Pd5 Ta1 [P2/m] was studied in LDA (VWN), where its near-Fermi-level density of states (DOS, window half-width ≈ 0.4 eV) equals 0.543 states/eV per atom.
Within HISS+SOC, Ni1 Pt1 Sr1 [Imma] is found to have a near-Fermi-level density of states (DOS, window half-width ≈ 0.4 eV) of 0.391 states/eV per atom.
Co2 Mn9 Pt1 [P-3m1] was studied in HISS, where its near-Fermi-level density of states (DOS, window half-width ≈ 0.4 eV) equals 0.568 states/eV per atom.
C3 Hf1 N3 Nb5 [P3m1] was studied in r²SCAN-L, where its near-Fermi-level density of states (DOS, window half-width ≈ 0.4 eV) equals 0.334 states/eV per atom.
Within r²SCAN+rVV10+SOC, Au1 Cu1 La10 [I4/mmm] is found to have a near-Fermi-level density of states (DOS, window half-width ≈ 0.4 eV) of 1.303 states/eV per atom and an energy of mixing ΔE_mix (reference states: La5Au and La5Cu, both in space group P4/mmm) of 2.146 meV atom⁻¹.
Within DFT-HSE06, Ti1 Zn10 Zr1 [C2/m] is found to have a near-Fermi-level density of states (DOS, window half-width ≈ 0.4 eV) of 0.350 states/eV per atom, a shear modulus (VRH average) of 51.00 GPa, an aggregate Young's modulus Y (VRH) of 128.8 GPa, a highest Gamma-point phonon wavenumber of the calculated cell of 247.1 cm^-1, an energy of mixing ΔE_mix (reference states: TiZn5 and ZrZn5, both in space group Cmmm) of 6.505 meV atom⁻¹ and a Hill-averaged Poisson ratio of 0.263.
Hf3 In2 Zr1 [P-3m1] was studied in DFT-PBEsol, where its near-Fermi-level density of states (DOS, window half-width ≈ 0.4 eV) equals 0.970 states/eV per atom, its shear modulus (VRH average) equals 52.01 GPa, its aggregate Young's modulus Y (VRH) equals 135.5 GPa, its highest Gamma-point phonon wavenumber of the calculated cell equals 174.6 cm^-1, its energy of mixing ΔE_mix (reference states: Zr2In and Hf2In, both in space group P63/mmc) equals 1.210 meV atom⁻¹ and its Hill-averaged Poisson ratio equals 0.302.
Sb4 Se3 [R-3m] was studied in r²SCAN+D3(BJ), where its near-Fermi-level density of states (DOS, window half-width ≈ 0.4 eV) equals 0.098 states/eV per atom.
RhSn2 [Fm-3m] was studied in DFT-PBEsol (remark: doubtful), where its near-Fermi-level density of states (DOS, window half-width ≈ 0.4 eV) equals 0.426 states/eV per atom.
LaY3GePTe2 [Pm] was studied in DFT-r2SCAN, where its near-Fermi-level density of states (DOS, window half-width ≈ 0.4 eV) equals 0.285 states/eV per atom, its highest Gamma-point phonon wavenumber of the calculated cell equals 267.9 cm^-1 and its energy of mixing ΔE_mix (reference states: La4GePTe2 and Y4GePTe2, both in space group P2/m) equals 6.904 meV atom⁻¹.
Mg3 Nb2 Pt6 Ta1 [Cmmm] was studied in DFT-HSE06, where its near-Fermi-level density of states (DOS, window half-width ≈ 0.4 eV) equals 0.294 states/eV per atom, its highest Gamma-point phonon wavenumber of the calculated cell equals 325.2 cm^-1 and its energy of mixing ΔE_mix (reference states: MgTaPt2 and MgNbPt2, both in space group P4/mmm) equals -2.378 meV atom⁻¹.
Within r²SCAN+SOC, Sc2Au2CuAg [I4/mmm] is found to have a near-Fermi-level density of states (DOS, window half-width ≈ 0.4 eV) of 0.335 states/eV per atom.
Co1 Rh2 Ti3 [P4/mmm] was studied in DFT-PBEsol, where its near-Fermi-level density of states (DOS, window half-width ≈ 0.4 eV) equals 1.127 states/eV per atom and its largest single-site spin moment (m_max) equals 0.636 μB.
Within AM05, Nb2 O12 Sc5 [C2/m] is found to have a near-Fermi-level density of states (DOS, window half-width ≈ 0.4 eV) of 0.064 states/eV per atom.
TaMo4 [I4/mmm] was studied in DFT-HSE06, where its near-Fermi-level density of states (DOS, window half-width ≈ 0.4 eV) equals 0.354 states/eV per atom.
Al6 Ga3 Hf2 Zr1 [Fmmm] (at 6 GPa) was studied in HISS+SOC, where its near-Fermi-level density of states (DOS, window half-width ≈ 0.4 eV) equals 0.223 states/eV per atom.
Within r²SCAN+D3(BJ), Mo3 S2 Se6 Sn1 [P3m1] is found to have a near-Fermi-level density of states (DOS, window half-width ≈ 0.4 eV) of 0.167 states/eV per atom.
Mo1 S8 Sn2 Zr1 [C2/m] was studied in TM, where its near-Fermi-level density of states (DOS, window half-width ≈ 0.4 eV) equals 0.452 states/eV per atom.
Within DFT-HSE06, CrRh2Sn [I4/mmm] is found to have a near-Fermi-level density of states (DOS, window half-width ≈ 0.4 eV) of 0.313 states/eV per atom and a largest single-site spin moment (m_max) of 3.503 μB.
Within r²SCAN+D3(BJ), Mo2 S8 Ta1 V1 [Pmm2] ([010]–[100] shear strain: +3%) is found to have a near-Fermi-level density of states (DOS, window half-width ≈ 0.4 eV) of 0.469 states/eV per atom, a strain energy per atom of 0.605 meV atom⁻¹ and a shear stress σs of 0.335 GPa.
Co2CuAl [Fmmm] was studied in HISS (remark: doubtful: the cell isn't fully relaxed), where its near-Fermi-level density of states (DOS, window half-width ≈ 0.4 eV) equals 0.284 states/eV per atom, its spin polarization around the Fermi energy equals -10.68 % and its largest single-site spin moment (m_max) equals 1.875 μB.
Lu6In3PN2 [C2/m] was studied in DFT-PBEsol, where its near-Fermi-level density of states (DOS, window half-width ≈ 0.4 eV) equals 0.405 states/eV per atom, its shear modulus (VRH average) equals 52.96 GPa, its aggregate Young's modulus Y (VRH) equals 132.3 GPa, its Hill-averaged Poisson ratio equals 0.249, its aggregate compressional wave velocity VP equals 3.996 km/s and its vt (polycrystal) equals 2.311 km/s.
Within DFT-HSE06, RuSn2 [I4/mcm] is found to have a near-Fermi-level density of states (DOS, window half-width ≈ 0.4 eV) of 0.439 states/eV per atom and a highest Gamma-point phonon wavenumber of the calculated cell of 240.3 cm^-1.
Al1 Fe6 Ga1 Si4 [I4/mmm] (uniaxial strain ε = +3% along [001]) was studied in rSCAN, where its near-Fermi-level density of states (DOS, window half-width ≈ 0.4 eV) equals 0.562 states/eV per atom.
Within BLYP, Cr1 Pd2 Pt8 W1 [Fmmm] is found to have a near-Fermi-level density of states (DOS, window half-width ≈ 0.4 eV) of 1.085 states/eV per atom, a spin polarization around the Fermi energy of 13.15 % and a largest single-site spin moment (m_max) of 2.191 μB.
Within DFT-PBEsol, Y2SiGe [Amm2] is found to have a near-Fermi-level density of states (DOS, window half-width ≈ 0.4 eV) of 0.521 states/eV per atom, a highest Gamma-point phonon wavenumber of the calculated cell of 306.5 cm^-1 and an energy of mixing ΔE_mix (reference states: YSi and YGe, both in space group Cmcm) of 6.678 meV atom⁻¹.
Within HSE06+D3(BJ), Al2 Hf1 N2 [C2/m] is found to have a near-Fermi-level density of states (DOS, window half-width ≈ 0.4 eV) of 0.252 states/eV per atom.
Within optPBE-vdW, HfCuAl2 [C2/m] is found to have a near-Fermi-level density of states (DOS, window half-width ≈ 0.4 eV) of 0.384 states/eV per atom.
Co4 Ni1 [I4/m] was studied in DFT-PBEsol, where its near-Fermi-level density of states (DOS, window half-width ≈ 0.4 eV) equals 1.109 states/eV per atom, its spin polarization around the Fermi energy equals -59.82 %, its highest Gamma-point phonon wavenumber of the calculated cell equals 270.0 cm^-1 and its largest single-site spin moment (m_max) equals 1.661 μB.
Al1 B4 Ga3 Ta4 [Cm] was studied in SCAN, where its near-Fermi-level density of states (DOS, window half-width ≈ 0.4 eV) equals 0.335 states/eV per atom.
C6 V1 Zr5 [P-3m1] was studied in r²SCAN+rVV10, where its near-Fermi-level density of states (DOS, window half-width ≈ 0.4 eV) equals 0.250 states/eV per atom.
Al3 Ga4 N1 Sb6 [R3m] was studied in DFT-r2SCAN, where its near-Fermi-level density of states (DOS, window half-width ≈ 0.4 eV) equals 0.078 states/eV per atom.